{"compound": "the reaction MoH2Cp2* + H* → MoH2(Cp)* + CpH* on Mo(110) precovered with 11.4 H per nm²", "system": "1.75 nm² cell", "method": "RPBE//rev-vdW-DF2", "remark": "an adsorbed state may be short-lived; the barrier may be far too high, as the path may not begin at the reactant's lowest pose; the barrier may be too low, as DFT didn't follow the whole path; DFT didn't follow the whole path", "energy barrier measured from the isolated adsorbed reactants [eV]": 1.75}
{"compound": "reaction HI* + F* → HF* + I* on Ru(0001)", "method": "rev-vdW-DF2", "remark": "this method missed its lab check; a lower minimum lies just before the saddle; the top lies below the separated reactants or products", "energy barrier measured from the isolated adsorbed reactants [eV]": -0.18}
{"compound": "Al(CH3)3Cl* + Rh(PF3)2* → Rh(CH3)(PF3)2* + Al(CH3)2Cl* on Rh(211)", "method": "rev-vdW-DF2", "remark": "this method missed its lab check; a pose with a barely broken bond is lower; only an estimate, as no saddle converged", "energy barrier measured from the isolated adsorbed reactants [eV]": 0.83}
{"compound": "reaction Ir(MeCp)(cod)* + O* → Ir(cyclo[CCH2CH2CHCHCH2CH2CH])(MeCp)* + OH* on Ir(211)", "system": "cod: 1,5-cyclooctadiene", "method": "rev-vdW-DF2", "remark": "this method missed its lab check", "energy barrier measured from the isolated adsorbed reactants [eV]": 1.55}